Computed values

Task: estimate the r²SCAN+rVV10//rev-vdW-DF2 result for N2H4* → NH2NH* + H* on acac-precovered Ru(10-15) (1.8 acac/nm²) (1.69 nm² cell, acac: acetylacetonate) (remark: the same calculation in rev-vdW-DF2 missed its lab check on clean surfaces' barriers; any barrier to entering the layer is left out).
Answer: saddle-point energy with respect to the gaseous reactant -1.88 eV

Q: What does r²SCAN+rVV10//rev-vdW-DF2 give for scission of surface-bound Ir(CH2CHCH2)(CO)3 into surface-bound Ir(CH2CHCH2)(CO)2 and CO on Ir(111) predosed with O to 7.4 atoms/nm² (surface cell area 1.61 nm²) (remark: the same calculation in rev-vdW-DF2 missed its lab check on clean surfaces' barriers)?
A: The saddle-point energy with respect to the gaseous reactant is -3.15 eV.

Q: What does optB88-vdW//rev-vdW-DF2 give for the reaction MoH2(EtCp)2* → MoH2(EtCp)* + (EtCp)* on Mo(110) precovered with 1.7 (EtCp) per nm² (surface cell area 1.75 nm²) (remark: the same calculation in rev-vdW-DF2 missed its lab check on clean surfaces' barriers; only an estimate, as no saddle converged)?
A: The saddle-point energy with respect to the gaseous reactant is -3.25 eV and the coverage-induced shift of the transition-state energy from its clean-surface value, both relative to the gas phase is 1.06 eV.